DFT results

ZrF4(-111) in the β phase, ligand transfer F* + Sn(acac)2 → acac* + SnF(acac), which hands acac to a top Zr atom (originally bonded to 6 F), surface area of 1.80 nm² per cell | r²SCAN+rVV10 | difference in zero-point vibrational energy between the separated products and the separated reactants: 0.00 eV
amorphous SiO2 film surface with an areal OH density of 4.1/nm², (1-ethyl-1,4-cyclohexadiene)(ethylbenzene)ruthenium adsorbed, A = 1.45 nm² per cell | transition-state theory on HSE06-D3(BJ)//r²SCAN+rVV10 (remark: not checked against measurements; one patch of a glass that a learned potential made; the reference surface relaxed to a lower form; the slab has a lower form) | Ea(molecular desorption, 250 °C) in the Arrhenius rate law: 1.20 eV | log10[k_des,mol (s⁻¹)] at 150 °C: 4.4 | log10[k_des,mol (s⁻¹)] at 250 °C: 7.1 | log10[k_des,mol (s⁻¹)] at 350 °C: 9.0 | log10[k_des,mol (s⁻¹)] at 450 °C: 10.3
a Si dangling bond (backed by two O and one Si) near the interface of SiO2 on Si0.75Ge0.25(110) strained to Si, 1.4 Å into the amorphous SiO2 from interface 1, total charge 0, reaction: Si• + H2O → Si-OH + H | HISS + transition-state theory with a kT/h prefactor (remark: one path at one site in one model; the released atom ends up bonded, not free; an end point may not be fully relaxed; more than one step, with one saddle converged; not checked against measurements) | common logarithm of the zero-point-corrected back-reaction rate in s⁻¹ at 125 °C: -1.2 | common logarithm of the zero-point-corrected back-reaction rate in s⁻¹ at 400 °C: 4.8
gaseous TeF5⁺, singlet, cation of: tellurium pentafluoride | ωB97X-D3(BJ) | net atomic charge of tellurium in the Hirshfeld scheme: 1.23 e | lowest Hirshfeld (stockholder) charge at any one fluorine centre: -0.06 e | most positive F net atomic charge by Hirshfeld partitioning: -0.04 e
gaseous Hf(OMe)4, name: tetramethoxohafnium | ωB97M-V//ωB97X-D3(BJ) | positive-ion energy change on relaxing from the neutral's geometry: -0.53 eV
β-gallium oxide (C2/m), Li at an interstitial site (Li_i), charge state +1 | r2SCAN meta-GGA | on-site force constant of Li along the softest direction: 3.1 eV/Å² | intermediate principal on-site spring constant k_mid of lithium: 6.2 eV/Å² | on-site IFC of Li (stiffest axis): 16.7 eV/Å²
amorphous In-Ga-Zn-O (In:Ga:Zn = 3:1:1), O atom (neighbours Ga at 1.92 Å (which has 4 O), Ga at 1.97 Å (5 O), In at 2.20 Å (6 O), In at 2.26 Å (5 O); 2.93 Å from the defect) at interstitial H (charge -1; as H on metal; nearest metals In at 1.9 Å, In at 1.9 Å, Ga at 2.7 Å, Zn at 3.0 Å and Zn at 3.0 Å) | LAK ΔSCF on r²SCAN geometries (remark: not checked against measurements; a learned potential made the glass; usually not the lowest form at this charge; includes a lasting rearrangement of the glass; without the cell's charged background, about 0.2 eV higher per unit of positive charge) | O 1s core-level binding energy shift relative to the O average in the defect-free film: 0.71 eV
bixbyite In2O3 (Ia-3), vacancy of In, on the In site with 6 O neighbours at a mean 2.19 Å, net spin 3 μB at charge +2 and 2 μB at charge +1 | HSE06 + one-dimensional multiphonon theory (remark: the same atoms are lower as another defect; the spin is unsure; from an extrapolated curve; other routes probably dominate; such values missed their lab check badly, and real capture can be far faster) | direct non-radiative multiphonon capture cross-section for electrons at 300 K, defect initially in charge state +2: 4e-17 cm² | direct non-radiative multiphonon capture cross-section for electrons at 150 K, defect initially in charge state +2: 1.2e-17 cm² | direct non-radiative multiphonon capture cross-section for electrons at 450 K, defect initially in charge state +2: 9.9e-17 cm² | Cn (300 K, direct multiphonon capture, defect charge q = +2 before capture): 1e-09 cm³/s | thermal activation energy of σn near 300 K, electron capture at q = +2: 0.06 eV
AlClI3 on the Al/Rh-terminated (110) surface of RhAl | rev-vdW-DF2 (remark: some starts fell apart, so it may be short-lived) | net atoms-in-molecules (AIM) charge of the adsorbate: -0.21 e | change in work function due to adsorption of one adsorbate per 1.01 nm²: -0.16 eV | highest unscaled harmonic adsorbate frequency ω_max: 514 cm⁻¹
bare Ru(0001), reaction Ru(EtCp)2 → C14H17Ru* + H* (by C-H scission; Ru(EtCp)2 = bis(ethylcyclopentadienyl)ruthenium) at a full inhibitor layer of trimethylamine (bound by NMe3 → C3H8N* + ½ H2; 3.2 per nm²), 1.57 nm² cell, gas at 10 Pa | transition-state theory on rev-vdW-DF2//r²SCAN+rVV10 (remark: not checked against measurements; an unconfirmed saddle; with estimated vibrations) | Arrhenius activation energy of the reaction from the adsorbed state at 250 °C: 0.97 eV | common logarithm of the forward reaction rate coefficient (per second, from the adsorbed state) at 250 °C: 3.5 | lg(k_rev/s⁻¹), T = 250 °C: 6.8 | log10 of the reaction probability at 250 °C: -9.3
beta-silicon nitride, O–O defect pair (O_i–O_N), charge -1, Cs symmetry, atom: the defect's O with the longer distance to its nearest Si, with 2 Si as neighbours | HSE06 at r²SCAN's lattice (remark: the structure may be metastable in r2SCAN) | Einstein frequency along the stiffest axis (all other atoms fixed): 879 cm⁻¹
aminated m-HfO2(001) with 3.8 bridging NH2 and 3.8 bridging OH per nm², etch step *Hf + *OH + HCl(g) → *Hf-Cl + H2O(g) (HCl turning OH into H2O), surface area of 1.06 nm² per cell | rev-vdW-DF2//r²SCAN+rVV10 (remark: not checked against measurements; the surface is metastable, as it has a lower form) | reactant adsorption energy before reaction (negative means binding): -0.25 eV | lowest reaction energy found among the sites, separated reactants to separated products: 0.70 eV
surface reaction Ta(CH3OH)(NH)* → Ta(NH)* + CH3OH* on the N termination of ε-phase TaN(10-11) | harmonic transition-state theory on RPBE//rev-vdW-DF2 | log10 of the forward rate coefficient in s⁻¹ at 200 °C: 3.9 | log10 of the forward rate coefficient in s⁻¹ at 300 °C: 5.6 | log10 of the forward rate coefficient in s⁻¹ at 400 °C: 6.8 | log10 of the reverse rate constant in s⁻¹ at 300 °C, per site at unit coverages: 4.9
H/Si(100)-(2×1) at one H per dimer atom, dicarbonyl(cyclopentadienyl)(ethyl)ruthenium adsorbed, A = 1.18 nm² per cell | transition-state theory on r²SCAN+rVV10 (remark: not checked against measurements) | log10[k_des,mol (s⁻¹)] at 150 °C: 12.6
aqueous cleavage of the Si-O bond of Si(OH)-O at a corner of the cage Si4O6, whose other corners bear H (a cluster model of SiO2) by OH⁻, explicit solvation by 3 further H2O, 1 mol dm⁻³ etchant, by an associative mechanism | LC-ωPBE-D3(BJ)/SMD//B3LYP-D4 (remark: this method missed its lab check; the change with temperature is unreliable) | log10 of the pseudo-first-order Eyring rate constant per bond in s⁻¹ at 80 °C and 1 mol/L etchant: 3.3
amorphous Al2O3 on amorphous InGaZnO4, O atom (bonded to 1 C at 1.39 Å, 1 Al at 1.99 Å and 1 Ga at 2.18 Å; bonded to the added C; 0.2 Å into the amorphous InGaZnO4 from the interface) at C on O's site with added H (charge +3; 0.3 Å into the amorphous InGaZnO4 from the interface) in a stack | HSE06 ΔSCF (remark: atoms' shifts narrowly missed their lab check; one small model of the interface; includes a wider rearrangement of the stack; atoms move off their sites; a lower structure may be missing) | ΔBE (O 1s, same atom, with defect minus without): 1.39 eV
*CHCCCH → *CHCCC + *H over Mo(321) | RPBE//rev-vdW-DF2 | forward barrier Ea,fwd, referenced to the adsorbed reactant: 0.87 eV | ETS relative to the gas-phase reactant: -3.62 eV
the gas-phase oxidative addition Ru(C2H5)Cp(CO) + CH3OH → RuH(C2H5)(CH3O)Cp(CO) | ωB97M-V//ωB97X-D3(BJ) | Eckart transmission coefficient for the highest-energy transition state at 100 °C: 1.9 | Eckart transmission coefficient for the highest-energy transition state at 200 °C: 1.5 | Eckart transmission coefficient for the highest-energy transition state at 300 °C: 1.3 | Eckart transmission coefficient for the highest-energy transition state at 400 °C: 1.2
amorphous In-Ga-Zn oxide (In:Ga:Zn = 4:2:3), O atom (bonded to 2 In, 1 Ga and 1 Zn; 2.75 Å from the defect) at interstitial H (charge +1; as a hydroxyl; nearest metals In at 2.6 Å, In at 2.6 Å, In at 2.7 Å, Ga at 2.8 Å and In at 3.0 Å) | LAK on r²SCAN geometries (remark: such values missed their lab check; a learned potential made the glass; the sign means little, as η is near 1) | ¹⁷O quadrupolar coupling constant C_Q: -2.34 MHz
Al6Re (Cmcm), orientation-averaged, single crystal, diffuse surface scattering (p = 0) | RPBE + a Boltzmann size-effect model (remark: not checked against measurements; its bulk resistivity comes from a calculation that missed its lab check) | ρ_film (5 nm, 295 K): 99.7 μΩ-cm | ρ_film (10 nm, 295 K): 80.8 μΩ-cm | ρ_film (20 nm, 295 K): 71.0 μΩ-cm | ρ_film (50 nm, 295 K): 65.5 μΩ-cm
stack of MoS2, WS2 and WS2 (bottom to top) in AbA BcB AbA stacking, site order bottom to top, uppercase = anion, coherently strained layers | r²SCAN+rVV10 (remark: not checked against measurements) | van der Waals gap between the facing atomic planes of layers 1 and 2 from the bottom: 3.120 Å | van der Waals gap between the facing atomic planes of layers 2 and 3 from the bottom: 3.132 Å
interstitial F in loosely packed, low-density amorphous InGaZnO4 (4.75 g/cm³), fluoride when the charge is -1, F bridging In, In and Ga at 2.14, 2.22 and 2.34 Å respectively, Fermi level at the CB minimum, μ_F taken from ½F2 | HISS (remark: a learned potential made the glass; not checked against measurements; one site in one model) | formation energy of the defect in the -1 charge state: -4.54 eV
cubic rocksalt (B1) AlN with calcium and hafnium substituting 16.7% and 16.7% of the cations, respectively, cell and ions relaxed to zero stress, single Al32Ca8Hf8N48 SQS cell | r²SCAN+rVV10 (remark: this method missed its lab check) | energy relative to the wurtzite phase: 216.4 meV per formula unit
bare W(110), MoOCl4 adsorbed on a full inhibitor layer of pyridine (bound by pyridine → C5H4N* + ½ H2; 4.7 per nm²), 1.48 nm² cell | transition-state theory on optB88-vdW//r²SCAN+rVV10 (remark: not checked against measurements; each molecule is taken to wait as the bound ion; the adsorbed precursor is ionized, so this holds only at about one per cell; with estimated vibrations) | Ea(molecular desorption, 400 °C) in the Arrhenius rate law: 2.28 eV | log10[k_des,mol (s⁻¹)] at 250 °C: -5.4 | log10[k_des,mol (s⁻¹)] at 400 °C: -0.5 | log10[k_des,mol (s⁻¹)] at 550 °C: 2.6